DFT results

| crystal | functional | remark | calculated insulator band gap [eV] |
|---|---|---|---|
| amorphous Zr0.6Al0.4O1.8/Ge interface | dielectric-dependent PBE0 | a learned potential made the glass; this method failed its lab check | 6.079 |
| amorphous Ti0.9B0.1O1.95/4H-SiC interface | dielectric-dependent PBE0 | a learned potential made the glass | 4.667 |
| amorphous BGaO3/GaN interface | dielectric-dependent PBE0 | a learned potential made the glass | 6.940 |
| amorphous Al0.7Hf0.3ON0.43/GaN interface | dielectric-dependent PBE0 | a learned potential made the glass | 5.059 |